LaLuO3 (space group Pnma), (001) surface, 8.7 Å film
functional: GGA-PBE
surface energy σ: 1.12 J/m^2

ordered W0.5Mo0.5Te2 (space group Pm, No. 6)
functional: PBE+D3(BJ)
average layer-to-layer distance: 6.695 Å

GaAlNAs (space group R3m, No. 160), Hg dopant on an Al site, 1 out of 7
functional: WC
remark: doubtful: it includes the strain energy of another functional's geometry
ΔE_sub: 0.31 eV

Ge2PbC3 (space group P3m1, No. 156), Sn dopant on a Ge site (site 2 of 2), 1 out of 8
functional: GGA-PBEsol
near-Fermi-level density of states (DOS, window half-width ≈ 0.4 eV): 0.185 states/eV per atom

mäkinenite (nickel monoselenide), neutral Se-site vacancy, supercell size: 30 atoms, chemical potential limit: Se-rich
functional: PET-OMat-S (machine-learned potential)
E_f: 1.68 eV

SnGeBi4Te8 (space group C2/m, No. 12)
functional: rev-vdW-DF2
mh* (harmonic average over directions): 0.085 mₑ

CuPt-type In0.5Ga0.5P
functional: GLLB-SC
computed band gap Eg: 1.23 eV
observed: band gap = 1.85 eV (CuPt-ordered, 298 K, ordered alloy, smallest gap observed)

tetragonal LaOF (space group P4/nmm), neutral F vacancy, 24-atom cell, from the pure elements
functional: GGA-PBEsol
E_f: 6.44 eV